Computed values

When Nb on the Zr site adjacent to Sc on the Zr site in monoclinic ZrO2 (lowest-energy configuration for each charge state) is calculated with DFT-HSE06 (remark: the supercell may bias an open shell's anisotropy; not checked against measurements), the lowest principal value of the elastic dipole (positive if it expands the crystal) (charge -1, Fermi level at the valence band top) is -5.5 eV, the middle principal value of the elastic dipole (positive if it expands the crystal) (charge -1, Fermi level at the valence band top) is -4.4 eV and the highest principal value of the elastic dipole (positive if it expands the crystal) (charge -1, Fermi level at the valence band top) is -0.2 eV.